First-principles data

DFT (r2SCAN) gives a Ga atom (with a share of the trapped electrons; neighbours O at 1.85, 1.87 and 1.93 Å; nearest metal In at 2.70 Å; 1.64 Å from the defect) at an O vacancy (charge 0; the missing O was bonded to 2 In, 1 Ga and 1 Zn; nearest metals Ga at 1.6 Å, In at 1.8 Å, Zn at 2.3 Å, In at 2.7 Å and In at 3.5 Å) in amorphous In-Ga-Zn oxide (In:Ga:Zn = 5:1:6) (remark: a learned potential made the glass) a defect-induced increase in the s-electron population of the atom's sphere of 0.09.
DFT (r2SCAN) gives an O atom (bonded to 1 In and 2 Ga; 2.76 Å from the defect) at interstitial H (charge -1; as H on metal; nearest metals Zn at 1.7 Å, Ga at 1.9 Å, In at 3.0 Å, In at 3.3 Å and Zn at 3.4 Å) in a-InGaZnO4 (remark: not checked against measurements; a learned potential made the glass; usually not the lowest form at this charge; without the cell's charged background, about 0.2 eV higher per unit of positive charge; with the core hole its sign may differ) an initial-state O 1s core-level shift (CLS) from the mean O binding energy in the defect-free film of 0.00 eV and a defect-induced initial-state shift in the O 1s binding energy of the same atom of -0.12 eV.
CCSD(T)//ωB97X-D3(BJ) predicts that gaseous PFBr2 (name: dibromofluorophosphine) has an IE_v of 10.32 eV.
r2SCAN+rVV10 predicts that the HCl/InAs(110) adsorption system with a bare substrate (molecular adsorbate, areal density 0.64 nm⁻²) has an energy cost of deforming the surface to its adsorbed geometry of 0.10 eV, a ΔE_def of the adsorbate of 0.17 eV, an interaction energy of the strained adsorbate and surface in the distortion/interaction analysis of -0.84 eV, an Ec^nl contribution to E_ads of -0.13 eV, a zero-point vibrational energy difference upon adsorption of 0.01 eV and a highest harmonic wavenumber of the adsorbate of 1572 cm^-1.
r2SCAN+rVV10 gives the band of the O-H stretch of weakly hydrogen-bonded OH bonded to Si (the higher in wavenumber of 2 such; one mode per cell) at the reacting site before the step O-MoCl4* + H2O → O-MoCl3(OH)* + HCl (earlier: MoCl5 binds at O-H and loses Cl as HCl) on α-cristobalite SiO2(101) with 4.9 single silanols per nm² (1.6 nm² cell) (remark: not checked against measurements) an IR band intensity per simulation cell (electric field along the surface normal) of 9.3 km/mol.
rev-vdW-DF2 with spin-orbit coupling gives 4L-MoSe2 in the AbA-BcB-AbA-BcB configuration (anion positions in capital letters, lowest atomic plane first) (remark: not checked against measurements) a valence-band maximum (VBM) at Γ vs. vacuum above the slab of -5.245 eV, a VBM weight on layer 1 from the bottom of 11 %, a VBM weight on layer 2 from the bottom of 45 %, a VBM weight on layer 3 from the bottom of 36 %, a VBM weight on layer 4 from the bottom of 8 % and a conduction band minimum at 0.56 of the way along Γ–K relative to the top vacuum level of -4.322 eV.
r2SCAN+rVV10 gives the reaction RuCp2 → Ru(C5H5)* + C5H5* (with further changes of bonds, opening one of the surface's Si-Si bonds; RuCp2 = bis(cyclopentadienyl)ruthenium) on Si(100)-(2×1), with one H on each dimer atom (1.18 nm² cell) (remark: this method missed its lab check on barriers; a higher saddle may lie on the way; other bonds change too; the saddle covers only part of the step) an Ea from the adsorbed state of 2.46 eV and a TS energy relative to separated reactants of 1.90 eV.
PBEsol on HSE06 geometries gives the carbon–fluorine complex (C(i)–F(i)) in 4H-SiC (4H polytype, charge -2, spin 1/2, about Cs symmetry, nucleus: C with 1 C at 1.45 Å and 3 Si at 1.80 to 1.93 Å, part of the defect and with the most spin, mean of 2 alike) an isotropic ¹³C hyperfine coupling constant of 18.7 MHz, a ¹³C anisotropic hyperfine parameter b (A∥ = a + 2b) of 24.8 MHz and a N↑ − N↓ in the atom's Voronoi cell of 0.252 electrons.
DFT-PBEsol predicts that the ruthenium vacancy at the aluminum-terminated (101) face of Ru2Al3 in the Os2Al3 structure (lowest-energy termination, no surface reconstruction) (remark: the same calculation in r2SCAN missed its lab check on pure metals' adatoms; its lowest form is Al vacancy plus Al on Ru's site; a lower path may exist; this ideal face wouldn't be stable in equilibrium; uses lower magnetic states in which it wasn't relaxed) has an activation energy for migration across [010] of 3.61 eV, a sum of formation and migration energies for diffusion across [010], stoichiometric composition at 300 °C of 4.67 eV and an Em across [010] (from the lowest metastable state on the path) of 3.61 eV.
r2SCAN+rVV10//rev-vdW-DF2 predicts that CF2C(O)CHC(CF3)O on the (0001) surface of ruthenium (remark: the same calculation in rev-vdW-DF2 missed its lab check) has an E_f (vs. H2O(g), CH4(g), HF(g), H2(g)) of 7.90 eV.
PBE0-D3(BJ)//ωB97X-D3(BJ) predicts that gaseous Mn(OAc)2⁻ (septet, anion of: bis(acetato)manganese) (remark: a ground state's spin is unsure) has an electronic energy of the quintet state with respect to the septet state of 0.20 eV.
DFT (r2SCAN) gives a Zn atom (neighbours O at 1.87, 1.94 and 2.02 Å; nearest metal Ga at 2.63 Å; 1.96 Å from the defect) at an O vacancy (charge +1; the missing O was bonded to 2 In, 1 Ga and 1 Zn; nearest metals Ga at 1.8 Å, Zn at 2.0 Å, In at 2.5 Å, In at 3.0 Å and Ga at 3.5 Å) in In-Ga-Zn oxide (amorphous, 5:1:3 metal atomic ratio) (remark: a learned potential made the glass; this form is never the stable one in HSE06) a l = 0 component of the spin population in the atom's PAW augmentation sphere of 0.028 electrons, a p-orbital spin population in the atom's PAW sphere of 0.054 electrons and a spin-up minus spin-down d occupation in the atom's PAW sphere of 0.023 electrons.
ωB97M-V//ωB97X-D3(BJ) gives the gas-phase ion-pair formation e⁻ + ZrCl2(NMe2)2 → ZrCl2(NMe2)⁺ + NMe2⁻ + e⁻ (remark: not checked against measurements) a thermochemical reaction threshold ΔE(0 K) of 10.13 eV.
B2GP-PLYP-D3(BJ)//ωB97X-D3(BJ) gives the gas-phase dissociation AlMe(OiPr) → Al(OiPr) + CH3 (remark: not checked against measurements) a bond strength (BDE, 0 K) of 1.34 eV.
HISS predicts that an N vacancy near the interface of Si4O5N2 on Si(001) (2.1 Å into the amorphous Si4O5N2 from interface 1, at a site bonded to 3 Si) (remark: one site in one model; the defect moves or rebonds away from this site; includes a wider rearrangement of the stack; not converged with the cell's size; the same calculation in HSE06 missed its lab check) has an effective correlation energy U_eff at charge state 0 of 0.41 eV.
DFT (r2SCAN) predicts that a free-standing [10-10] nanowire (d = 1.65 nm) of Os [P63/mmc] (temperature 300 K, axial current flow, 72 atoms in the 1D unit cell) (remark: not checked against measurements; the k-mesh may miscount a channel) has a ballistic conductance Gb of 12.6 G₀, a ballistic Landauer conductance per cross-sectional area G/A of 0.458 ×10¹⁵ S/m², a conductance per unit cross section relative to bulk in the ballistic limit of 0.408 and a conductivity normalised by its bulk value at the same constant τ of 0.0958.
DFT (LDA) gives polar orthorhombic (Pca21) HfO2 with uncompensated vacancies on 3.12% of the O sites ((001) film at +2% biaxial strain, Hf32O62 cell) (remark: not checked against measurements) a lattice parameter a of 5.286 Å, a b-axis length of 5.073 Å and a c lattice parameter of 4.909 Å.
transition-state theory on r2SCAN+rVV10 gives tetrakis(dimethylamido)hafnium adsorbed on a full inhibitor layer of trichloro(propyl)silane (bound by Si(nPr)Cl3 + H* → SiC3H7Cl2* + HCl; 2.6 per nm²) on amorphous Si3N4 with 4.3×10¹⁴ cm⁻² NH2 and 4.3×10¹⁴ cm⁻² NH (in-plane cell area 1.16 nm², pressure of the gas 10 Pa) (remark: not checked against measurements; one patch of a glass that a learned potential made; the slab has a lower form; with estimated vibrations) a log10(equilibrium coverage) of the molecularly adsorbed species at 250 °C, as a fraction of sites and with reactions neglected of -8.5.
detailed balance with unit sticking on rev-vdW-DF2 predicts that SiCl2(ads) on the mixed Si–Ti termination of C54-TiSi2(131) (unit cell edges a < b < c) (remark: this method missed its lab check on binding energies; some starts fell apart, so it may be short-lived) has a log₁₀ of the desorption rate coefficient in s⁻¹ at 200 °C of -18.3, a log₁₀ of the desorption rate coefficient in s⁻¹ at 300 °C of -12.2 and a log₁₀ of the desorption rate coefficient in s⁻¹ at 400 °C of -7.9.
ωB97M-V//ωB97X-D3(BJ) gives the gas-phase homolysis Zn(C3H5) → Zn + C3H5• (allyl) (remark: not checked against measurements) a bond strength (BDE, 0 K) of 0.03 eV.
rev-vdW-DF2 predicts that the elementary step CH3N(CH)CH* → CH3NCH* + CH* on IrAl(110) with mixed Al/Ir termination (remark: this method missed its lab check) has an energy barrier for the surface reaction from the adsorbed initial state of 1.49 eV.
B2GP-PLYP-D3(BJ)//ωB97X-D3(BJ) gives dissociative electron attachment to gas-phase SbClBr2 yielding Cl⁻ and SbBr2 (remark: not checked against measurements) a thermochemical reaction threshold ΔE(0 K) of -0.26 eV.
r2SCAN+rVV10 predicts that the Mo(C6H6)2/TiN(100) adsorption system with a bare substrate (molecular adsorbate, areal density 0.86 nm⁻²) has a net charge of the adsorbed species by Bader partitioning of -0.06 e and a work function shift upon adsorption of -0.45 eV.
PBE0-D3(BJ)/SMD//B3LYP-D4 predicts that the aqueous cleavage of the Si-O bond of Si(OSiH3)3-OH (a cluster model of SiO2) by H2SO4 (3 further explicit waters, etchant at 1 mol/L, its parts already together, associative path) (remark: this method missed its lab check) has a Gibbs free energy of the reactant complex relative to the separated reactants at 25 °C of 18.7 kJ/mol, a Gibbs free energy of the first transition state (Si-O bond formation and H transfer) relative to the separated reactants at 25 °C of 80.0 kJ/mol, a ΔG of the adduct intermediate with respect to the separate reactants at 25 °C of 69.8 kJ/mol, a free-energy change from the separated reactants to the second transition state (Si–O bond scission accompanied by hydrogen transfer) at 25 °C of 71.8 kJ/mol and a product-complex free energy at 25 °C, referenced to the free reactants of 17.4 kJ/mol.